Simulation summary

We ran HISS on the (110) MgLaCuZn surface (space group F-43m) (12.2 Å thick film) (remark: doubtful: it includes the strain energy of another functional's geometry) and found that its surface energy is 0.98 J/m².
When the (11-20) ordered Cd0.25Zn0.75Te surface (space group R3m) (4.4 Å thick film) is calculated with PET-OMat-S (machine-learned potential), the surface energy is 0.16 J/m².
We ran HSE12s on the (10-10) NiAs-type NiPo surface (7.2 Å thick film) (remark: doubtful: it includes the strain energy of another functional's geometry) and found that its surface energy is 0.33 J/m².
We ran DFT (LDA) on the (010) PdCu4 surface (space group C2/m) (7.3 Å thick film) (remark: doubtful: it includes the strain energy of another functional's geometry) and found that its surface energy is 1.96 J/m².